Simulation summary

Q: What does r2SCAN on r2SCAN+rVV10 geometries give for a C atom (bonded to 3 H and O; one of 3 alike) of intact adsorbed Si(nPr)(OMe)3 on bare TiN(100) (coverage 0.56 per nm²)?
A: The atoms-in-molecules (AIM) charge on C in the ground state is 0.50 e and the initial-state C 1s CLS range over like atoms (max − min) is 0.33 eV.